DFT results

| formula | functional | result |
|---|---|---|
| CHCHCHCHCH adsorbed on Rh(111) | rev-vdW-DF2 | shortest adsorbate-to-substrate C–Rh bond distance 2.01 Å; maximum C-C bond length within the adsorbate 1.46 Å |
| Al/Rh-terminated RhAl(110) with adsorbed CH3CO | rev-vdW-DF2 | shortest adsorbate-to-substrate C–Rh bond distance 2.00 Å; shortest adsorbate-to-substrate C–Al bond distance 2.53 Å; shortest adsorbate-to-substrate O–Al bond distance 1.92 Å; d_C–H of the adsorbed species 1.10 Å; C–C bond distance in the adsorbate 1.50 Å; d_C–O of the adsorbed species 1.28 Å |